Calculations on the etch step (*Ge)(*GeH)GeCl2 → the surface without it + GeCl2(g) (GeCl2 leaving; once the site has reacted with 1 HCl) on Ge(110), with one H on each top Ge atom (1.36 nm² cell) with RPBE//r²SCAN+rVV10 (remark: r2SCAN+rVV10 missed its lab check on desorption) yield an energy of reaction to form the isolated products of -0.77 eV and a desorption energy of the gas-phase product of -0.22 eV.
With harmonic transition-state theory on r²SCAN+rVV10//rev-vdW-DF2, we obtain for cyclo[C(CHCH)CCCHCH](ads) → CHCHCCHCHCC(ads) on the Al-terminated (100) surface of NiAl (remark: the same calculation in rev-vdW-DF2 missed its lab check on barriers) a log10(kf/s⁻¹) at 200 °C of -5.9, a log10(kf/s⁻¹) at 300 °C of -2.5, a log10(kf/s⁻¹) at 400 °C of -0.2 and a common logarithm of the rate constant of the back reaction in s⁻¹ at 300 °C of -1.2.
With r²SCAN+rVV10, we obtain for the reaction PHC(CH3)3* → PH* + H* + CH2C(CH3)2(g) (β-hydride elimination; the group's β H atom goes to a surface As atom that is bonded to its site) at two bonded surface atoms (Al-PHC(CH3)3 and As-H) on otherwise bare AlAs(110) (in-plane supercell area 1.36 nm²) (remark: not checked against measurements; a lower path may exist) an activation barrier of 3.06 eV and an Eb,rev referenced to the adsorbed products of 0.74 eV.
With r2SCAN, we obtain for solute Fe atoms in tetragonal Mo1 Si2 (space group I4/mmm) (rich limits from the elemental reference phases or the onset of spontaneous vacancy formation, neglecting secondary compound phases) (remark: this method missed its lab check; may not be converged with the cell's size; this route is in doubt) an equilibrium activation energy Q for diffusion via Mo vacancies in the Mo-rich limit, measured from its lowest-energy site of 10.81 eV and a Q (V_Mo mechanism, equilibrium, Si-rich, from the most stable site) of 8.81 eV.
Calculations on sulfur grain boundary diffusion in fcc copper at the Σ9 (114)[1-10] symmetric tilt GB with PBEsol (remark: the same calculation in r2SCAN missed its lab check) yield a migration energy of the substitutional sulfur–copper vacancy complex along [1-10] of 0.65 eV, a migration energy of the substitutional sulfur–copper vacancy complex along [22-1] of 0.88 eV, an Em(S_i) along [1-10], interstitial or interstitialcy of 0.37 eV and an Em(S_i) along [22-1], interstitial or interstitialcy of 1.23 eV.
With HSE06, we obtain for the Va_{In}-Si_{Ga} associate in monoclinic Ga1 In1 O4 Zn1 (space group P2/m) (with cation order, In site, 6×O, ⟨d⟩ = 2.19 Å, m = 1 μB (q = +1), 2 μB (q = 0), metastable structures for q = +1 and q = 0) (remark: the same atoms are lower as another defect; may be a broken-symmetry spin state; one charge is never the lowest (negative U); depends on the cell's size; from an extrapolated curve; such values missed their lab check) a Franck–Condon energy EFC in final charge state +1, from the ground-state geometry of initial charge state 0 of 0.55 eV and a S (q = +1, from the q = 0 geometry) of 16.
With transition-state theory on HSE06-D3(BJ)//r²SCAN+rVV10 with a ωB97M-V cluster correction, we obtain for the reaction N-H* + TiBr4 → N-TiBr3* + HBr (first ligand exchange) on β-Si3N4(0001) with 6.0 NH2 and 6.0 NH per nm² (1.50 nm² cell) (remark: r2SCAN+rVV10 missed its lab check on barriers; a lower path may exist) a decimal log of the rate constant in s⁻¹ for passing the barrier from an intermediate at 400 °C of 5.3.
With HSE06, we obtain for the point defect Au_{i} in quartz-type GeO2 (remark: a lower state may be missing; the carriers may be the host's own; a charge may not be stable; this method missed its lab check) a max. stable charge state q of 3 e.
Calculations on a 6-layer stack of BN in Ab Bc Ca Ab Ca Bc stacking (stacking sequence read from the bottom up, capital letters denote anions) with r²SCAN+rVV10 yield a van der Waals gap between the facing atomic planes of layers 1 and 2 from the bottom of 3.277 angstrom, a van der Waals gap between the facing atomic planes of layers 2 and 3 from the bottom of 3.263 angstrom, a van der Waals gap between the facing atomic planes of layers 3 and 4 from the bottom of 3.260 angstrom, a van der Waals gap between the facing atomic planes of layers 4 and 5 from the bottom of 3.263 angstrom and a van der Waals gap between the facing atomic planes of layers 5 and 6 from the bottom of 3.277 angstrom.
With PBEsol on r²SCAN geometries, we obtain for the recoil ejection of SiH from the surface of initially bare Si(111), with adatoms and rest atoms (2×2), then modified (added H: 2.6 per nm²) (center-of-mass impulse on SiH along the outward normal, with its Si atom 2.86 Å below the highest atom and 3 Si-Si bonds to the substrate, cell area 1.54 nm², T = 0 K) (remark: the same calculation in r2SCAN missed its lab check on differences between elements' cohesive energies) an unrelaxed removal energy of neutral SiH (all atoms fixed) of 6.93 eV.
With DLPNO-CCSD(T)/CBS//B3LYP-D4 plus ωB97M-V/SMD solvation, we obtain for the aqueous cleavage of the Si-O bond of Si(CH3)2-O in the ring Si(CH3)2O(SiH2O) (a cluster model of a low-k organosilicate) by water (pure water, 3 explicit water molecules added, via the associative pathway) (remark: this method missed its lab check) a G(reactant complex) − G(separated reactants) at 25 °C of 24.9 kJ/mol, a relative Gibbs energy of TS1 (Si-O formation, 25 °C, separated reactants taken as zero) of 34.3 kJ/mol, a Gibbs free energy of the intermediate (adduct) relative to the separated reactants at 25 °C of 32.3 kJ/mol, a Gibbs free energy of TS2 (Si–O bond cleavage) relative to the separated reactants at 25 °C of 59.5 kJ/mol and a relative Gibbs energy of the post-reaction complex (25 °C, separated reactants as zero) of -79.0 kJ/mol.
With RPBE//rev-vdW-DF2, we obtain for the reaction TiCp2* → Ti(Cp)* + (Cp)* on Si-terminated C49-TiSi2(021) (axes a < c < b) (remark: this method puts whole depositions too far uphill; the surface itself rearranges) a reaction energy for separately adsorbed reactants and products of -0.67 eV.
Calculations on HCO adsorbed on Ir(111) precovered with 1.2 (EtCp) per nm² (1.61 nm² cell) with optB88-vdW//rev-vdW-DF2 (remark: the same calculation in rev-vdW-DF2 missed its lab check on clean surfaces) yield an energy of formation from CH4(g), H2O(g) and H2(g) of 1.16 eV.
With HSE06, we obtain for C on O's site next to Y on Zr's site in HfZrO4 (space group Pc) (polar orthorhombic phase, Hf and Zr in alternate (001) planes, charge +2, spin 1/2, on the O site with 2 Hf and 2 Zr at a mean 2.19 Å, about C1 symmetry, nucleus: Y with 7 O at 2.11 to 2.82 Å, part of the defect, 3.3 Å from the atom with the most spin) (remark: the isotropic part lacks core polarization) an isotropic hyperfine constant a of yttrium-89 of 0.43 MHz and an anisotropic ⁸⁹Y hyperfine parameter b (A∥ = a + 2b) of -0.06 MHz.
With rev-vdW-DF2, we obtain for the reaction HCO* → CH* + O* on Al/Ru-terminated RuAl(110) a length of the breaking C-O bond in the transition state of 1.73 angstrom, an imaginary frequency of the transition state (magnitude, rigid slab) of 465 1/cm, a net QTAIM charge on the adsorbate in the transition state of -1.43 e and a change in forward activation energy on including zero-point energy of -0.05 eV.
Calculations on a Cl atom (bonded to Hf, and to 3 Ta of the surface; one of 2 alike) of intact adsorbed HfCl4 on clean (110) surface of tantalum (adsorbed at an areal density of 0.81/nm²) with r²SCAN+rVV10 (remark: partly dissociated, with a bond stretched by over 18%) yield a length of the Cl–Hf bond of 2.83 angstrom, a minimum Cl–Ta bond distance to the substrate of 2.61 angstrom, a maximum Cl–Ta bond distance to the substrate of 2.69 angstrom and a height above the topmost non-hydrogen atom of the adsorbate-free surface of 2.0 angstrom.
Calculations on the point defect Sn_{Hf} in cubic Hf1 N1 (space group Fm-3m) with PBEsol on r²SCAN geometries (remark: not checked against measurements) yield a solution energy of Sn relative to bulk Sn and bulk Hf of 6.47 eV.
Calculations on the gas-phase dissociative ionization e⁻ + HfCl3(hmds) → HfCl2(hmds) + Cl⁺ + 2 e⁻ (hmds: bis(trimethylsilyl)amido) with ωB97M-V//ωB97X-D3(BJ) (remark: not checked against measurements) yield a 0 K thermochemical threshold energy of 18.25 eV.
Calculations on gaseous BBr3 (name: boron tribromide) with binary-encounter-Bethe (BEB) theory on G0W0 levels//ωB97X-D3(BJ) (remark: not checked against measurements) yield a total electron-impact ionization cross section at 100 eV of 13.2 Å², a total electron-impact ionization cross section at 200 eV of 9.85 Å², a total electron-impact ionization cross section at 500 eV of 5.50 Å² and a total electron-impact ionization cross section at 1000 eV of 3.27 Å².
With PBEsol + SOC + Landauer transport, we obtain for Cl at the Σ9 (114)[1-10] symmetric tilt grain boundary in bcc W (interstitial, 2.35 solute atoms per nm²) (remark: the same calculation in r2SCAN missed its lab check on pure metals' clean boundaries; may not be converged) an additional specific resistance due to the solute of 0.36 fΩ m², an AR of 1.95 fΩ m², an average reflection probability R of 61.2 % and a G/A (Landauer) of 0.3133 ×10¹⁵ S/m².
With PBEsol, we obtain for sulfur at the coincidence-lattice interface of molybdenum (110) with the tantalum-terminated (0001) face of WC-type TaN (one solute atom per 1.05 nm², with TaN strained 1.4% and -0.7% to fit a 15:14 surface-cell match at 0.4° rotation) (remark: the same calculation in r2SCAN missed its lab check; an idealized interface, with no sites tried inside the TaN) a change in ideal work of separation per segregant atom, Rice-Wang thermodynamic model, segregant on the Mo fracture surface (negative if embrittling) of -3.54 eV.
Calculations on Si2H6* → SiH3SiH2* + H* on Ni/Si-terminated NiSi(111) with 2.6 preadsorbed PF3 per nm² (slab cell with a surface area of 1.16 nm²) with harmonic transition-state theory on rev-vdW-DF2 (remark: this method missed its lab check on clean surfaces' barriers; the layer rearranges into a higher form than its reference, and a lower one may exist; any barrier to entering the layer is left out) yield a log10 of the unblocked reaction probability per gas-surface encounter at 300 °C (no blocking by the layer) of -3.4.
With r²SCAN+rVV10 with HSE06 band edges, we obtain for Re on Sb's site in rhombohedral Sb2Te3 (space group R-3m) (with the pure elements as reservoirs) (remark: an unsure finite-size correction; a lower state may be missing; not checked against measurements) a midgap formation energy of 1.70 eV and a stable charge state q at midgap EF of 1 e.
Calculations on an N atom (bonded to H and 2 C, and to Zr of the surface) of intact adsorbed HNMe2 on hydroxylated monoclinic ZrO2(-111), with 4.5 bridging OH per nm² (coverage 0.75 per nm²) with r²SCAN ΔSCF on r²SCAN+rVV10 geometries (remark: its lab check passed, but had no case like this) yield a N 1s binding energy (referenced to the vacuum level of the adsorbate-free surface, calibrated to one measured line) of 404.61 eV.
With ωB97X-D3(BJ), we obtain for the transition state of the gas-phase reaction Hf(N(CH3)2)3Cp + Si(NH2)4 → Hf(N(CH3)2)3(NH2) + Si(NH2)3(cyclo[CHCHCHCHCH]) (singlet path; second reactant: a molecular model of an amino group; surface modeled: silicon nitride) (remark: another of the model's groups binds in the highest saddle, which may lie too low) an imaginary frequency magnitude of 46 1/cm, a d(Hf–N) of the additional bond between the reactants of 2.38 angstrom, an order of the additional hafnium-nitrogen bond between the two reacting species from Mayer analysis of 0.47 and a Hirshfeld group charge Q of the atoms originating from the first reactant of -0.10 e.
Calculations on a C atom (in C6H17HfN2O; bonded to 3 H and N; one of 2 alike) of the adsorbed product of the step O-Hf(NEtMe)3* + H2O → O-Hf(NEtMe)2(OH)* + HNEtMe (earlier: Hf(NEtMe)4 binds at O-H and loses NEtMe as HNEtMe) on amorphous Ta2O5 with 4.7 OH per nm² (coverage 0.79 per nm²) with r²SCAN ΔSCF on r²SCAN+rVV10 geometries (remark: its lab check passed, but had no case like this; one small patch, and a learned potential made the glass; the surface is metastable, as it has a lower form; the product may have lower forms) yield a C 1s binding energy (referenced to the vacuum level of the adsorbate-free surface, calibrated to one measured line) of 290.05 eV.
Calculations on the adsorbed product of the step O-Mn(EtCp)* + H2S → O-Mn(SH)* + EtCpH (earlier: Mn(EtCp)2 binds at O-H and loses EtCp as EtCpH) on α-cristobalite SiO2(101) surface with 4.9 single silanol groups per nm² (adsorbed at an areal density of 0.61/nm²) with r²SCAN on r²SCAN+rVV10 geometries (remark: the product may have lower forms) yield a change in vacuum level on adsorption (after minus before) of 0.23 eV.
Calculations on the reaction Ge-S + NH3 → Ge-NH2 + H-S of one molecule with one Ge-S bond in amorphous GeS2 (at one 2.14 Å bond picked for a low transition state, with the attacked Ge bonded to 3 S, and the leaving S to 2 Ge at an angle of 100° to the bond) with r²SCAN+rVV10 (remark: barely checked against measurements; a learned potential made the glass; probably about 0.2 eV too low, to judge by coupled cluster on molecules; the attacked bond doesn't fully break) yield a TS energy (relative to the isolated molecule and bare glass) of -0.29 eV and an activation barrier ΔE‡ referenced to the molecule's most stable precursor state at the bond of 1.67 eV.
Calculations on the gas-phase dissociation NbO(OH)(OiPr)2 → NbO(OH)(OiPr) + OiPr with ωB97M-V//ωB97X-D3(BJ) (remark: not checked against measurements) yield a 0 K bond dissociation energy of 4.68 eV.
Calculations on Ga-on-Hf substitutional defect near the amorphous HfO2/amorphous InGaZn4O7 heterointerface (z = 1.0 Å into a-HfO2 (z = 0 at interface 1), bonding neighbors: 7 O) with HSE06 (remark: one site in one model) yield a total spin magnetisation in charge state 0 of 1 Bohr magnetons, a closest-neighbor bond length of the Ga atom, to O, charge state 0 of 1.896 angstrom, an intrinsic atomic orbital (IAO) partial charge of Ga in charge state 0 of 1.02 e and a maximum Hirshfeld spin moment on a single atom (O), charge state 0 of 0.68 Bohr magnetons.
Calculations on an In atom (bonded to 4 O; to 5 O without the defect; 3.11 Å from the defect) at interstitial H (charge -1; as a hydroxyl; nearest metals Ga at 2.4 Å, Ga at 2.5 Å, In at 3.1 Å, Ga at 3.3 Å and Ga at 3.3 Å) in amorphous 1:2:1 indium-gallium-zinc oxide with HSE06 on r²SCAN geometries (remark: such values missed their lab check, which had only other elements; a learned potential made the glass; metals trap two of the electrons, and in HSE06 such forms are almost never as stable as charge +1; includes a lasting rearrangement of the glass) yield a QCC C_Q for In-115 of 371 MHz.
With HSE06, we obtain for the Ta_{Sn}-Al_{Sn} associate in tetragonal rutile SnO2 (charge +1, spin 1/2, about Cs symmetry, nucleus: Sn with 6 O at 2.07 to 2.08 Å, 4.6 Å from the atom with the most spin) (remark: the isotropic part lacks core polarization) a smallest-magnitude ¹¹⁹Sn A-tensor principal component of 16.1 MHz, an A(¹¹⁹Sn) principal value (middle in magnitude) of 16.1 MHz and a largest-magnitude ¹¹⁹Sn A-tensor principal component of 17.3 MHz.